Calculated properties

Q: What does HSE06 hybrid DFT give for S on O's site in bixbyite In2O3 (space group Ia-3) (charge +3, spin 1/2, about C1 symmetry, nucleus: In with 4 O at 2.04 to 2.11 Å and 1 S at 2.51 Å, 2.51 Å from the atom with the most spin) (remark: this charge is never the stable one; the isotropic part lacks core polarization)?
A: The ¹¹⁵In HFC tensor principal value closest to zero is -70.1 MHz, the ¹¹⁵In A-tensor principal component (middle in magnitude) is -113 MHz and the largest-magnitude principal component of the indium-115 hyperfine interaction is -115 MHz.